Simulation summary

Crystal & Space group & System & Method & Remark & Energy measured from that of the Cm ordering with an unlike-pair fraction of 39% [meV atom⁻¹] \\
\hline
ordered SrMgZn$_{0.5}$Hg$_{1.5}$Si$_{2}$ & Cm, monoclinic & 50% unlike-species pairs, Cm ordering & DFT-PBEsol & - & 1.876 \\
ordered GaSe$_{0.75}$S$_{0.25}$ & Pm, monoclinic & - & DFT (LDA) & doubtful: it includes the strain energy of another functional's geometry & 0.300 \\